Calculations on the neutral boron interstitial (B(i)) in Au4In10Bi (P-1, No. 2) (30-atom simulation cell) with r²SCAN yield a density of states within about 0.4 eV of the Fermi level of 0.346 states/eV per atom.
Calculations on V6FeIr (Pm-3, No. 200) with r²SCAN-L yield a density of states within about 0.4 eV of the Fermi level of 0.792 states/eV per atom.